DFT results

At the r²SCAN+U level, K7Mo3O13 (P1) shows a mean atomic volume of 18.8 Å3/atom.
At the r²SCAN+rVV10 level, Ba2La2Bi3 (R-3m) shows a mean atomic volume of 44.4 Å3/atom.
According to r2SCAN meta-GGA, CuHgPS4 (Pna2_1) has a mean atomic volume of 20.8 Å3/atom.
According to r2SCAN meta-GGA, In2GaN3 (Cc) has an ion-clamped dielectric constant (r²SCAN) of 8.05.
At the r²SCAN+rVV10 level, La4YON4 (C2/m) shows a formation enthalpy of -2.02 eV/atom.
At the r2SCAN meta-GGA level, the (0001) surface of KCuMgSnS4 (P31) (remark: may be polar) shows a surface energy γ of 0.42 J m-2.
According to r²SCAN+rVV10, KV3Te3 (P-1) has a formation enthalpy of -0.69 eV/atom.
According to r2SCAN meta-GGA, Cr3Ta9S16 (P-3m1) (remark: the magnetic order is undecided) has a net magnetic moment μ of 0.08 μB/atom.
According to r2SCAN meta-GGA, Zr3N2(11-20) surface (R-3c) has a vacuum work function of 3.32 eV.
According to the study of doping limits (r²SCAN, against HSE06's band edges), rooseveltite (bismuth arsenate) has a p-type Fermi-level pinning energy above the valence-band maximum of 1.56 eV.
At the r²SCAN+D4 level, zirconium dichloride (P6_3/mmc) shows a bulk modulus B0 of 34 GPa.
At the the study of doping limits (r²SCAN+rVV10, against HSE06's band edges) level, AgAu2In3O6 (C2/m) shows an n-type doping limit (E_CBM − EF) of -0.07 eV.
At the r2SCAN meta-GGA level, RaHfSe3 (C2/m) shows a shear modulus μ of 12 GPa and a Young modulus of 33 GPa.
At the r2SCAN meta-GGA level, the (-311) surface of La16O23(O2) (P1) shows a surface energy γ of 0.72 J m-2.
According to G0W0 with spin-orbit coupling, Bi8Al2CrSi9O36 (Pm) has a calculated band-gap energy of 3.85 eV.
According to HSE06 hybrid DFT, Lu8Hf3Se18 (Cm) has a calculated minimum direct band gap of 1.77 eV and a calculated energy gap including spin-orbit interaction of 0.94 eV.